Compound  Space group  Method  Calculated bandgap energy [eV]
GaCuCs4Po4  I222  HSE06  1.73